Calculated properties

According to HISS, a Si vacancy near the interface of SiO2 on Si(001) (model 3) (8.8 Å into the Si from interface 2, at a site bonded to 4 Si) (remark: one site in one model; the defect moves or rebonds away from this site; the same calculation in HSE06 missed its lab check) has a transition level above valence band of Si (0/-1) of 0.92 eV.

At the r2SCAN level, dangling bond on a silicon atom with two Si and one O nearest neighbors, in the vicinity of the HfSiO4/Si(001) interface (0.7 Å deep in Si, interface 1, top HfSiO4/Si(001) interface) (remark: one site in one model; one charge is only metastable; the same calculation in HSE06 failed its lab check) shows a transition level above valence band of Si (0/-1) of 0.80 eV.

According to HISS, an N vacancy near the interface of Si3N4 on Si(001) (0.2 Å into the amorphous Si3N4 from interface 2, at a site bonded to 3 Si) (remark: one site in one model; the same calculation in HSE06 missed its lab check) has a transition level above valence band of Si (0/-1) of 0.98 eV.

At the TASK level, interstitial hydrogen near the interface between HfO2 and Si(001) (2.2 Å into the amorphous HfO2 from interface 1, the upper (001) face of Si against HfO2, bonded to 1 O at charge +1, bonded to 1 Hf + 1 Si at charge -1) (remark: one site in one model; one charge is only metastable; its depth differs with its charge; the same calculation in HSE06 missed its lab check) shows a transition level above valence band of Si (+1/-1) of 1.10 eV.